Simulation summary

[HSE] K2CuAgC4 (space group No. 136): calculated electronic band gap = 3.3 eV
[r2SCANh] Ba2LaBiO6 (space group R-3): formation energy per atom = -2.6 eV per atom